DFT results

rhombohedral C2 Ta1 Y1 (R-3m) by r²SCAN => density 9.27 g/cm3, E_hull (compound itself excluded from the hull) -13 meV atom⁻¹, atomisation energy per atom 7.46 eV atom⁻¹, D(EF) 0.14 per eV per atom
monoclinic Au1 F1 Hg1 Se1 (P21/m) by r²SCAN => enthalpy of formation -0.66 eV atom⁻¹
CsNiFeF6 (Imma) by r2SCAN+U => B0 60 GPa
monoclinic B3 V1 (C2/m) by r²SCAN => B0 275 GPa
Pt12Si5 (I4/m), (110) surface by r²SCAN => workfunction 5.10 eV
monoclinic Cu2 Si1 Te3 (110) surface (Cc) by r2SCAN+rVV10 => surface energy 0.50 J/m²
tetragonal Cu2 Ge2 Nd1 (I4/mmm) by r²SCAN => modulus of rigidity (G) 62 GPa, E 156 GPa
huntite-type SmAl3(BO3)4 by DD-RSH-CAM (remark: 4f levels left out) => theoretical energy by which the lowest direct gap exceeds the band gap with the DD-RSH-CAM functional 0.08 eV
Ga2Al4O9 (P-3c1) by HSE06 => lattice thermal conductivity along the most conductive direction at 300 K from the Boltzmann transport equation with HSE06 17.19 W m-1 K-1
triclinic Ag2Mo2O7 (disilver dimolybdate) (P-1) by r2SCAN+rVV10 => modulus of rigidity (G) 21 GPa, E 58 GPa
orthorhombic Al2 Si2 Sr3 (Immm) by r²SCAN => r2SCAN plasma frequency 2.34 eV, electrical resistivity of a square nanowire 8 nm wide at 300 K (r2SCAN) 48.7 μΩ cm, phonon contribution to the resistivity at 77 K (Ziman formula, r2SCAN meta-GGA) 7.81 μΩ cm, Drude momentum relaxation time at T = 300 K calculated with r²SCAN 16.0 fs, phonon-limited temperature coefficient of resistivity α (300 K) 0.372 % per K, r2SCAN electrical resistivity anisotropy ratio (max/min) 16.85
tetragonal C2 Ca11 N10 (P42/mnm) by r²SCAN => modulus of rigidity (G) 32 GPa, E 83 GPa
monoclinic Al3 In1 Sr2 (Cm) by r²SCAN => electron-phonon resistivity at 300 K along the direction of highest conductivity 21.28 μΩ cm
monoclinic dinitrogen tetraoxide by BSE on r2SCAN => O K-edge XLD 6.56 Mb, energy of the first O K-edge peak below the conduction band minimum (BSE) 5.5 eV
monoclinic Cd1 Mg2 Te3 (Cc) by r²SCAN => r2SCAN electron-phonon coupling constant λ at a doping of 0.05 holes per atom 0.308, logarithmic average phonon frequency ω_log at 0.05 holes per atom in r2SCAN 6.5 meV, Tc (anisotropic, r2SCAN, 0.05 holes/atom) 0.0 K, r2SCAN Tc for p-type doping of 0.05 holes per atom 0.0 K
rhombohedral As1 Te1 Th2 (R-3m) by linear response in PBEsol => electron-phonon mass enhancement parameter λ 0.32